Simulation summary

When tetraisopropoxohafnium adsorbed on beta-Si3N4 (0001) with 6.0 OH and 6.0 NH groups per nm² (1.50 nm² supercell) is calculated with ωB97M-V//r²SCAN+rVV10 (remark: not checked against measurements; the slab has a lower form), the energy change on adsorption of the intact molecule (negative if bound) is -1.81 eV.
When C in an interstitial position in m-hafnium(IV) oxide (charge +1, spin 1/2, about C1 symmetry, nucleus: O with 1 C at 1.41 Å and 3 Hf at 2.16 to 2.32 Å, 1.41 Å from the atom with the most spin) is calculated with r²SCAN on HSE06 geometries, the ¹⁷O CQ is -6.73 MHz and the Voronoi spin population of the atom is 0.087 electrons.
We ran r²SCAN + transition-state theory with r²SCAN vibrations on interstitial Si in tetragonal Ta2Si (ditantalum silicide) [I4/mcm] (remark: this method missed its lab check on diffusion in compounds) and found that its log10(D_defect,c / cm² s⁻¹) at 300 °C is -11.1.
We ran DFT (PBEsol) on polar orthorhombic (Pca21) ZrO2 with Co on 6.25% of the cation sites and compensating vacancies on 3.12% of the O sites (stress-free, one quasi-random Zr30Co2O62 cell) (remark: not checked against measurements) and found that its tr(ε∞)/3 is 5.54.
We ran optB88-vdW//rev-vdW-DF2 on Si-terminated TaSi2(10-12) slab with adsorbed cyclo[CH(SiCl3)CHCHCHCH] (remark: the same calculation in rev-vdW-DF2 missed its lab check on binding energies) and found that its harmonic Gibbs free energy of adsorption at 10 Pa and 200 °C is 0.23 eV, its harmonic Gibbs free energy of adsorption at 10 Pa and 300 °C is 0.54 eV and its harmonic Gibbs free energy of adsorption at 10 Pa and 400 °C is 0.85 eV.
When AlN (wurtzite), Mg content 8.33% and Zr content 8.33% of cation sites ((0001)-oriented film at +1% biaxial strain, single Al40Mg4Zr4N48 special quasirandom structure) is calculated with DFT (PBEsol) (remark: the same calculation in r2SCAN+rVV10 missed its lab check), the squared thickness-mode coupling factor k_t² is 16.0 %.
When gaseous AlClBr2 (name: dibromochloroaluminium) is calculated with CCSD(T)//ωB97X-D3(BJ), the ionisation energy (vertical) is 11.15 eV and the AIE is 10.65 eV.
When the formation of the In(OH)⁺/Cl⁻ ion pair in electron collisions with free InCl(OH) molecules is calculated with PBE0-D3(BJ)//ωB97X-D3(BJ) (remark: not checked against measurements), the thermodynamic threshold energy at 0 K is 7.53 eV.
We ran rev-vdW-DF2 on the band of the antisymmetric Mo-Cl stretch of Cl bonded to Mo (one mode per cell) at the reacting site before the step O-MoCl4* + H2O → O-MoCl3(OH)* + HCl (earlier: MoCl5 binds at O-H and loses Cl as HCl) on α-cristobalite SiO2(101) surface with 4.9 single silanol groups per nm² (cell area 1.6 nm²) (remark: not checked against measurements; less sure, as it couples to atoms that were held) and found that its out-of-plane IR intensity per cell is 1.4 km/mol.
We ran r²SCAN+rVV10 on a near-interface Si dangling bond backed by three O, SiO2 on Si(001) (3.1 Å into the amorphous SiO2 from interface 1, total charge 0, reaction: Si• + H2 → Si-H + H) (remark: one path at one site in one model; an end point may not be fully relaxed; the products have a lower arrangement; the same calculation in HSE06 missed its lab check) and found that its FS energy referenced to the separated reactants, neutral dangling bond and gas-phase H2 is 0.22 eV.
We ran ωB97M-V//ωB97X-D3(BJ) on gaseous TePh (name: phenyltellurium) (remark: not checked against measurements) and found that its electron affinity (adiabatic) is 2.03 eV.
When the Cr + Bi system (two neutral atoms in free space) (lowest electronic state found, relative to the separated-atom limit) is calculated with scalar-relativistic LDA (remark: not checked against measurements; lacks spin-orbit coupling, which matters here), the interaction energy at a separation of 1.8 Å is 4.525 eV, the interaction energy at a separation of 2 Å is -0.004 eV, the interaction energy at a separation of 2.2 Å is -1.797 eV and the interaction energy at a separation of 2.4 Å is -2.343 eV.
When F on N's site in wurtzite GaN [P63mc] (net spin 0 μB at charge +2 and 1 μB at charge +1) is calculated with hybrid DFT (HSE06) (remark: one charge is never the lowest (negative U); one vibration describes it poorly; such values missed their lab check), the Huang–Rhys factor on the q = +2 potential energy surface, starting from the q = +1 structure is 37, the energy of the effective phonon mode at charge +2, 1D configuration coordinate for the +2/+1 transition is 31 meV, the energy of the effective phonon mode at charge +1, 1D configuration coordinate for the +2/+1 transition is 27 meV and the emission FWHM at 0 K for hole capture in charge state +1 is 0.50 eV.
When the aqueous cleavage of the Si-N bond of Si(OH)3-NHSiH3 (a cluster model of silicon nitride) by water (helped by F⁻) (3 further explicit waters, etchant at 1 mol/L, an alternative to the lowest path found, associative path) is calculated with ωB97M-V/SMD//B3LYP-D4 (remark: this method missed its lab check; ωB97M-V's Si-N barriers are far below those from measured etch rates), the activation free energy at 25 °C (largest rise from the reactants or any earlier minimum) is 89.5 kJ mol⁻¹.
We ran DFT (PBEsol) on a single Ru adatom on Pd(1 ML, pseudomorphic)/Cu(111) (remark: the same calculation in r2SCAN+rVV10 missed its lab check on metal adatoms; a lower site may have been missed; the adatom is metastable, as it's lower once it enters or rearranges the surface; the adatom is partly embedded, or the surface buckles under it; the added element's arrangement is assumed) and found that its adatom adsorption energy E_ads (gas-phase atom as zero, negative if bound) is -4.198 eV.
In the lab, Ru (hcp, P63/mmc) shows a work function of 4.8 eV (polycrystal). We ran r²SCAN+rVV10 on rescaled PBEsol geometries on a (2-1-10) slab of hexagonal Ru (elemental ruthenium) [P63/mmc] (vicinal surface without reconstruction, (10-10) terraces ending in two closely spaced planes, edge termination most favoured by PBEsol, whose most undercoordinated atom is 7-coordinate Ru) (remark: not checked against measurements; run without spin, though a magnetic state lies lower) and found that its work function is 4.5 eV.
When ZnO (wurtzite), Li content 4.17% and Y content 4.17% of cation sites (stress-free, Zn44Li2Y2O48 SQS supercell, one configuration) is calculated with r²SCAN+rVV10 (remark: not checked against measurements), the cell parameter a is 3.248 Å and the c lattice parameter is 5.183 Å.
We ran DFT (PBEsol) on HfO2 in the tetragonal P42/nmc structure with Gd replacing 6.25% of the cations, charge-balanced by vacancies on 1.56% of the O sites (epitaxially strained to the (001) plane of the polar phase at 0% biaxial strain, in its own lowest-energy orientation, single Hf30Gd2O63 SQS) (remark: the same calculation in r2SCAN+rVV10 missed its lab check; the tetragonal cell is distorted, and is tetragonal only on average) and found that its mean static dielectric constant at fixed strain is 30.6, its static ε^S33 in the film frame, with the fourfold axis in the film plane is 32.9, its lowest eigenvalue of the clamped static dielectric tensor is 22.2, its second-largest principal static permittivity at constant strain is 29.7 and its largest eigenvalue of the static dielectric tensor at fixed strain is 39.9.
When an O atom (bonded to 3 In and 1 Zn at 1.98 to 2.17 Å) in amorphous oxide with a metal composition of In:Ga:Zn = 3:1:2 (quenched, defect-free, sample ID 5) is calculated with r²SCAN with semicore states (remark: such values missed their lab check; a learned potential made the glass), the ¹⁷O quadrupole coupling constant (C_Q) is 1.12 MHz.
When the second intermediate in the aqueous cleavage of the Si-O bond of Si(OSi(OH)3)2F-OSi(OH)3 (a cluster model of SiO2) by HF2⁻ (3 further explicit waters, etchant at 1 mol/L, associative path; at this point: adduct) is calculated with B3LYP-D4/C-PCM, the Si-O bond distance (bond to the leaving group) is 1.968 Å.
When a Mg-on-Al substitution in theta-aluminum(III) oxide [C2/m] (global-minimum configuration found for each charge state) is calculated with DD-r²SCAN (remark: not checked against measurements), the relaxation volume ΔV_rel of the 0 charge state is 6.1 Å^3.
We ran PBEsol on rescaled r²SCAN geometries (VASP) on Se on As's site at the coherent twin boundary on (111) in BAs [F-43m] (a rotation twin, charge +1) (remark: not checked against measurements; uncertain by about 0.005 eV from the potential step across the fault) and found that its dopant segregation energy at the site closest to the fault plane, taken from the side of the polar fault with the lower dopant energy, negative values meaning segregation is favored is 0.021 eV and its dopant segregation energy at the most favorable site near the fault, taken from the side of the polar fault with the lower dopant energy, negative values meaning segregation is favored is -0.004 eV.
When O-site N in amorphous Ga-Zn mixed oxide ([Ga]:[Zn] = 1:2) (Fermi level at the conduction band edge, reference states ½N2 and ½O2, oxygen site with original nearest neighbors Ga (1.89 Å) and Zn (1.96, 2.01, 2.02 Å)) is calculated with DFT (r2SCAN) (remark: a learned potential made the glass; not checked against measurements, and a related check on crystals missed; a single hole may be bound too weakly; one site in one model), the formation energy in charge state 0 is 4.59 eV.
We ran DFT (r2SCAN) on an O atom (bonded to 2 In and 1 Zn; to 1 In and 2 Zn without the defect; 2.58 Å from the defect) at an O vacancy holding two H (charge 0; as two H on metals; the missing O was bonded to 2 Ga and 1 Zn; nearest metals Zn at 1.7 Å, Ga at 2.0 Å, Ga at 2.7 Å, Zn at 2.8 Å and Zn at 3.5 Å) in amorphous InGaZnO4 of low density (5.24 g/cm³) (remark: not checked against measurements; a learned potential made the glass; includes a lasting rearrangement of the glass; with the core hole its sign may differ) and found that its initial-state O 1s core-level shift (CLS) from the mean O binding energy in the defect-free film is -0.32 eV and its change in the atom's initial-state O 1s binding energy on introducing the defect is -0.28 eV.
We ran CCSD(T)//ωB97X-D3(BJ) on gaseous CF2BrCF2Br (name: 1,2-dibromotetrafluoroethane) and found that its ionisation energy (vertical) is 11.39 eV and its AIE is 10.68 eV.
When P at the Σ = 9 (114)[1-10] symmetric tilt grain boundary in bcc Mo (segregant areal density 1.19 nm^-2) is calculated with DFT (r2SCAN) (remark: this method missed its lab check), the min. E_seg, E(most stable segregation site) − E(most stable site in bulk Mo) is -2.12 eV.
We ran scalar-relativistic Hartree-Fock on the Li + Cs system (two neutral atoms in free space) (unrestricted formalism, lowest electronic state obtained) (remark: unlike r2SCAN's) and found that its Nα − Nβ at R = 0.1 Å is 2, its Nα − Nβ at R = 0.125 Å is 0.00, its Nα − Nβ at R = 0.15 Å is 0.00, its Nα − Nβ at R = 0.35 Å is 0.00, its Nα − Nβ at R = 0.4 Å is 0.00 and its Nα − Nβ at R = 0.5 Å is 2.
We ran ωB97X-D3(BJ) on gaseous RuH(CH3O)(dmbd)(CO)2 (dmbd: 2,3-dimethylbutadiene) (remark: a species has a lower, rearranged form) and found that its dipole moment is 4.62 D.
When the dissociation of adsorbed HCl into adsorbed Cl and H on Co/Si-terminated CoSi2(110) is calculated with RPBE//rev-vdW-DF2, the reaction barrier measured from the adsorbed reactant is 0.09 eV and the ETS relative to the gas-phase reactant is 0.17 eV.
We ran r²SCAN (VASP) on Al-site Ga at the (111) ISF in cubic AlP (aluminum monophosphide) [F-43m] (charge state 0) (remark: not checked against measurements; no larger than its uncertainty) and found that its change in the fault energy per 1% of sites (of the Al sites, estimated for a dilute random solution) is 0.2 mJ/m².
When a Ga atom (with a share of the trapped electrons; neighbours O at 1.86, 1.93 and 1.95 Å; nearest metal Ga at 2.50 Å; 1.68 Å from the defect) at an O vacancy (charge 0; the missing O was bonded to 2 Ga and 1 Zn; nearest metals Ga at 1.3 Å, Ga at 1.7 Å, Zn at 2.3 Å, Ga at 3.1 Å and Zn at 3.1 Å) in amorphous oxide with a metal composition of In:Ga:Zn = 1:3:6 is calculated with LAK on r²SCAN geometries (remark: such values missed their lab check; a learned potential made the glass), the C_Q (e²qQ/h) of ⁷¹Ga is -25.0 MHz and the asymmetry ηQ of the quadrupole coupling tensor is 0.17.
We ran RPBE + defect scattering theory on off-center Cl on Al's site in Zr3Al [Pm-3m] (remark: not checked against measurements) and found that its residual resistivity per atomic percent in the dilute limit is 18.8 μΩ cm per at.%.